DFT results

Compound & System & Functional & Remark & Segregation energy at the most stable site, relative to a substitutional site in bulk Mo (negative = favorable segregation) [eV] \\
\hline
magnesium at the [1-10] tilt Σ3 (112) symmetric coincidence-site-lattice grain boundary in BCC Mo & 1 solute atom per 0.73 nm² & RPBE & the same calculation in r2SCAN missed its lab check & 0.00 \\